| formula | case | theory | remark | ε(+1/-3) − E_VBM, In0.5Ga0.5As [eV] |
|---|---|---|---|---|
| Ga vacancy near the Al2O3/In0.5Ga0.5As(001) (As-terminated) interface | In0.5Ga0.5As side of interface 1 (upper As-terminated (001) face, against Al2O3), 8.3 Å deep, coordinated by 4 As | TASK | one site in one model; the defect moves or rebonds away from this site; not converged with the cell's size; the same calculation in HSE06 missed its lab check | 0.45 |